| Formula | Symmetry | Theory | Result |
|---|---|---|---|
| monoclinic ThMn₂O₆ | C2/m | r2SCAN+U shifted to the HSE06 gap | refractive index at long wavelengths 2.42; electronic permittivity 5.84; refractive index at 589 nm 2.75; birefringence at long wavelengths 0.268; birefringence at 589 nm 0.807; onset of direct absorption at 1 per μm 2.22 eV |
| triclinic C₂H₃KN₈O₂ | P-1 | r2SCAN+rVV10 shifted to the HSE06 gap | refractive index at long wavelengths 1.80; electronic permittivity 3.25; refractive index at 589 nm 1.87; birefringence at long wavelengths 0.594; birefringence at 589 nm 0.706; Abbe number 15 |
| C19H21NO3 | P1 | r2SCAN+rVV10 shifted to the HSE06 gap | refractive index at long wavelengths 1.72; electronic permittivity 2.97; refractive index at 589 nm 1.76; birefringence at long wavelengths 0.138; birefringence at 589 nm 0.154; Abbe number 30 |
| SrSiS3 | C2/m | r2SCAN shifted to the HSE06 gap | refractive index at long wavelengths 2.18; electronic permittivity 4.75; refractive index at 589 nm 2.26; birefringence at long wavelengths 0.127; birefringence at 589 nm 0.148; Abbe number 22 |
| orthorhombic InSr₃P₃ | Cmce | r2SCAN+rVV10 shifted to the HSE06 gap | refractive index at long wavelengths 2.75; electronic permittivity 7.55; refractive index at 589 nm 3.18; birefringence at long wavelengths 0.051; birefringence at 589 nm 0.199; onset of direct absorption at 1 per μm 1.87 eV |
| Fr2KScF6 | Fm-3m | r2SCAN shifted to the HSE06 gap with spin–orbit coupling | refractive index at long wavelengths 1.54; electronic permittivity 2.38; refractive index at 589 nm 1.55; Abbe number 78; onset of direct absorption at 1 per μm 8.51 eV; theoretical onset above band gap 0.05 eV |
| monoclinic ordered Rb₀.₅Li₀.₅FeBr₄ | C2/m | r2SCAN+U+rVV10 shifted to the HSE06 gap | refractive index at long wavelengths 1.88; electronic permittivity 3.52; refractive index at 589 nm 1.99; birefringence at long wavelengths 0.029; birefringence at 589 nm 0.043; Abbe number 7.7 |
| monoclinic Tl₂GeCl₄F₂ | C2/m | r2SCAN+rVV10 shifted to the HSE06 gap | refractive index at long wavelengths 1.94; electronic permittivity 3.77; refractive index at 589 nm 1.99; birefringence at long wavelengths 0.119; birefringence at 589 nm 0.133; Abbe number 29 |
| monoclinic C₁₅H₁₃N₃ | P2₁ | r2SCAN+rVV10 shifted to the HSE06 gap | refractive index at long wavelengths 1.80; electronic permittivity 3.25; refractive index at 589 nm 1.85; birefringence at long wavelengths 0.151; birefringence at 589 nm 0.179; Abbe number 21 |
| orthorhombic PtRb₂S₂ | Immm | r2SCAN+rVV10 shifted to the HSE06 gap | refractive index at long wavelengths 2.25; electronic permittivity 5.08; refractive index at 589 nm 2.38; birefringence at long wavelengths 0.549; birefringence at 589 nm 0.689; onset of direct absorption at 1 per μm 3.10 eV |
| monoclinic GdTl₃S₃ | P2₁/m | r2SCAN+rVV10 shifted to the HSE06 gap | refractive index at long wavelengths 2.77; electronic permittivity 7.65; refractive index at 589 nm 3.15; birefringence at long wavelengths 0.074; birefringence at 589 nm 0.167; onset of direct absorption at 1 per μm 2.32 eV |
| Cs2RbInAs2 | Ibam | r2SCAN+rVV10 shifted to the HSE06 gap | refractive index at long wavelengths 2.62; electronic permittivity 6.88; refractive index at 589 nm 3.12; birefringence at long wavelengths 0.135; birefringence at 589 nm 0.234; onset of direct absorption at 1 per μm 1.53 eV |
| monoclinic C₁₁H₇BF₉N₃ | P2₁ | r2SCAN+rVV10 shifted to the HSE06 gap | refractive index at long wavelengths 1.61; electronic permittivity 2.58; refractive index at 589 nm 1.63; birefringence at long wavelengths 0.237; birefringence at 589 nm 0.265; Abbe number 31 |
| orthorhombic Y₃Si₅ON₉ | Pbcm | r2SCAN shifted to the HSE06 gap | refractive index at long wavelengths 2.10; electronic permittivity 4.39; refractive index at 589 nm 2.14; birefringence at long wavelengths 0.027; birefringence at 589 nm 0.033; Abbe number 35 |
| trigonal PdAgRbCl₆ | P312 | r2SCAN+rVV10 shifted to the HSE06 gap | refractive index at long wavelengths 2.06; electronic permittivity 4.24; birefringence at long wavelengths 0.198; birefringence at 589 nm 1.462; onset of direct absorption at 1 per μm 1.79 eV; theoretical onset above band gap 0.08 eV |
| K2Mg(H2P2O7)2·2H2O | P-1 | r2SCAN shifted to the HSE06 gap | refractive index at long wavelengths 1.50; electronic permittivity 2.26; refractive index at 589 nm 1.51; birefringence at long wavelengths 0.046; birefringence at 589 nm 0.046; Abbe number 88 |